First-principles data

non-crystalline InGaZnO4, O atom (bonded to 2 In, 1 Ga and 1 Zn at 1.89 to 2.20 Å), undefected host, quenched structure no. 4 by HSE06 on r2SCAN geometries (remark: such values missed their lab check; a learned potential made the glass) => quadrupole coupling C_Q of ¹⁷O 2.40 MHz